| Compound | Symmetry | Functional | Result | expt. |
|---|---|---|---|---|
| BaBr₃ | P1̄ | r2SCAN+rVV10 | E_f -1.84 eV/atom | - |
| Li₃BN₂ | C2/m | DFT (LDA) | ρ_calc 1.90 g/cm3 | Li3BN2 (α, tetragonal, P42212): density = 1.75 g/cm³ (experimental density) |
| Nb₂SeSCl₂ | P3m1 | DFT-HSE06 | calculated bandgap 1.05 eV | - |
| CsSnVO4 | P-3m1 | r2SCAN+rVV10 | magnetization M 0.00 Bohr magnetons per atom | - |